## Al₃PAs₂ in Pmm2, no. 25
PET-OMat-S+D3(BJ) (machine-learned potential) results
ΔE_f: -0.46 eV per atom

## Ti4C2GeSn in P-6m2
r²SCAN results
ΔE_f: -0.88 eV per atom